First-principles data

Compound; Symmetry; System; Functional; Result
CaF2-type cobalt disilicide; -; substitutional Ti impurity at the Si site, on 1 of 16 sublattice sites; r²SCAN+SOC; density of states within about 0.4 eV of the Fermi level 0.386 states/eV per atom
Ti3S4Se2; P3m1; -; HSEsol; density of states within about 0.4 eV of the Fermi level 0.131 states/eV per atom
Ag2CuGa2; I4mm; -; BEEF-vdW; density of states within about 0.4 eV of the Fermi level 0.312 states/eV per atom
CaNi4Sn2Sr; P-6m2, No. 187; -; PBEsol; "density of states within about 0.4 eV of the Fermi level 0.635 states/eV per atom; shear modulus (Hill average) 33.05 GPa; Young's modulus (Hill average) 85.30 GPa; elastic constant C11 176.8 GPa; elastic constant C12 82.73 GPa; elastic constant C13 18.74 GPa"